First-principles data

Task: estimate the r2SCAN+rVV10//rev-vdW-DF2 result for the reaction Ru(C6H6)(chd)* + O* → Ru(chd)* + cyclo[CH(O)CHCHCHCHCH]* on Ru(10-11) (chd: 1,3-cyclohexadiene) (remark: this method puts whole depositions too far uphill; an adsorbate's ring lies on the surface, and has nearly left its metal).
Answer: ΔE of reaction with adsorbates at infinite separation -2.37 eV

Q: What does rev-vdW-DF2 give for the reaction N2O* → N2* + O* on Ir(111) precovered with 2.9 PF3 per nm² (1.03 nm² cell) (remark: not checked against measurements)?
A: The ΔE of reaction with adsorbates at infinite separation is -2.17 eV.

Task: estimate the rev-vdW-DF2 result for the reaction Al(CH3)2(Cp)* → Al(CH3)(Cp)* + CH3* on Al/Cu-terminated η2-CuAl(001) (axes b < c < a) (remark: this method puts whole depositions too far uphill).
Answer: ΔE of reaction with adsorbates at infinite separation -0.09 eV

Q: What does RPBE//r2SCAN+rVV10 give for the reaction O-GaMe2* + Me2NNH2 → O-GaMe(NHNMe2)* + CH4 (co-reactant's ligand exchange; following O-H* + GaMe3 → O-GaMe2* + CH4; the grafted Ga is bonded to one O and one OH of the surface) on α-cristobalite SiO₂(101) with a single-silanol density of 4.9 nm⁻² (1.63 nm² cell) (remark: not checked against measurements)?
A: The final-state energy with the by-product desorbed, referenced to the isolated reactants is -0.45 eV, the ΔE_rxn (separated reactants → separated products, best site found) is -0.03 eV, the energy of the adsorbed products relative to the separated reactants, prior to desorption is -0.24 eV and the gaseous product desorption energy is -0.22 eV.

Q: What does rev-vdW-DF2 on r2SCAN+rVV10 geometries give for the reaction Si-H + NH3 → Si-NH2 + H2 of one molecule with one Si-H bond in hydrogenated a-Si containing 10 atomic percent hydrogen (represented by H₁₂Si₁₀₈) (at one 1.5 Å bond picked as typical, with the attacked Si bonded to H at 1.50, Si at 2.33, Si at 2.35 and Si at 2.48 Å, and the leaving H to 1 Si) (remark: the same calculation in r2SCAN+rVV10 missed its lab check on reaction energies; a learned potential made the glass; some cells of the glass have a lower form)?
A: The reaction energy ΔE (from the isolated molecule and bare glass, byproduct released as gas, negative if favorable) is -0.08 eV.

Task: estimate the rev-vdW-DF2//r2SCAN+rVV10 result for the etch step *AlBr + HBr(g) → *AlBr-Br + H (on 1 Br) (HBr splitting its H-Br bond; once the site has reacted with 1 HBr) on adsorbate-free amorphous Al₂O₃ (at a site with one Al that starts bonded to O at 1.71, O at 1.79, O at 1.82 and Br at 2.27 Å, 1.11 nm² cell) (remark: not checked against measurements; one patch of a glass that a learned potential made; other bonds change too; the product isn't quite the equation's).
Answer: reaction energy ΔEr (product relative to isolated reactants) -0.41 eV

Task: estimate the RPBE//rev-vdW-DF2 result for the dissociation of adsorbed SiBr₂I into adsorbed SiBrI and Br on Mo/Si-terminated tetragonal MoSi₂(110) (remark: not checked against measurements).
Answer: ΔE of reaction with adsorbates at infinite separation -0.19 eV

Q: What does r2SCAN+rVV10//rev-vdW-DF2 give for the reaction Al(CH3)3* → Al(CH3)2* + CH3* on Al-terminated RuAl(100) precovered with 2.5 Me-amd per nm² (1.61 nm² cell, Me-amd: N,N'-dimethylacetamidinate) (remark: this method puts whole depositions too far uphill)?
A: The ΔE of reaction with adsorbates at infinite separation is 0.21 eV.

Task: estimate the ωB97M-V//r2SCAN+rVV10 result for the etch step *GaCl + *N + HF(g) + HF(g) → *GaCl-F + *N-H + HF(g), where F is shared with Ga and Ga (HF splitting its H-F bond over GaCl and N, with a second HF as the proton's relay) on GaN(0001), with three Cl for every four top Ga atoms (at a site where one N atom starts bonded to Ga at 1.93, Ga at 1.94, Ga at 1.95, Ga at 1.98 Å, 1.05 nm² cell) (remark: not checked against measurements; other bonds change too; the polar slab has an unscreened field; the product isn't quite the equation's).
Answer: energy change of reaction, separated reactants to products after desorption 0.70 eV and ΔE_rxn (separated reactants → adsorbed products, before desorption) 0.64 eV

Q: What does RPBE//rev-vdW-DF2 give for the reaction AlH(dmap)* → AlH* + dmap* on Al-terminated Ni2Al3(10-11) (dmap: 1-dimethylamino-2-propoxide) (remark: this method puts whole depositions too far uphill)?
A: The ΔE of reaction with adsorbates at infinite separation is -0.08 eV.

Task: estimate the rev-vdW-DF2 result for bond scission in CHCHCHCHC* to give CHCHC* and C₂H₂* on ZrSi₂(021) with Si termination (axis convention c < a < b) (remark: not checked against measurements).
Answer: ΔE of reaction with adsorbates at infinite separation -0.56 eV

Q: What does ωB97M-V//r2SCAN+rVV10 give for the reaction O-H* + TaCl5 → O-TaCl4* + HCl (first ligand exchange) on a-HfO₂ with 6.7 OH/nm² (1.19 nm² cell) (remark: not checked against measurements; one patch of a glass that a learned potential made)?
A: The energy change on going from the separated reactants to the separated products is -2.28 eV, the reaction energy ΔE, separated reactants → separated products, at the most favorable site found is -2.40 eV, the ΔE_rxn from the separated reactants to the adsorbed products, prior to desorption is -2.88 eV and the product desorption energy is 0.59 eV.